First-principles data

According to MS0, Ir substituting for Pt (Ir_Pt) (site 1 of 7) in Pt11Al5 in P2/m (site fraction 1/22) has a density of states within about 0.4 eV of the Fermi level of 0.341 states/eV per atom.

At the r2SCAN+SOC level, Al substituting for Ge in chalcopyrite CdGeAs2 in I-42d (1 in 10) (remark: doubtful: it includes the strain energy of another functional's geometry) shows a substitution energy of -0.5 eV.

At the HSE06 level, the (010) surface of MgTi4N5 in Immm (6.3 Å film) shows a calculated band gap of 0.0 eV.

At the SevenNet-l3i5 (machine-learned potential) level, TaAgS2 in P6_3/mmc shows a volume of 20 Å³/atom.

At the PBEsol level, a (10-10)-oriented Au2Cu3InSn6 surface in P-3m1 (11.2 Å thick film) shows a calculated band gap of 0.0 eV.

According to r2SCAN, Ti4VO8 in C2/m has a lattice constant a of 10.02 Å, a lattice constant b of 5.886 Å and a lattice constant c of 5.732 Å.

At the r2SCAN level, fcc ruthenium monohydride shows a lattice constant a of 3.970 Å.

According to PBEsol, Mg substituting for In (Mg_In) (site 1 of 2) in Pt12PdIn3 in P4/mmm (site fraction 1/6) has a substitution energy of -0.8 eV.